First-principles data

At the DFT (r2SCAN) level, Hf6In5Sb (space group Cmmm, no. 65) shows an unscreened Drude plasma frequency ħω_p of 4.64 eV, a minimum Drude plasma frequency over polarization directions of 3.34 eV, a lowest plasmon energy of 14.68 eV, a solar absorptance αs (opaque) of 42 %, a visible light transmittance of a 10 nm film of 24 % and a spectral width of the hyperbolic regime of 0.00 eV.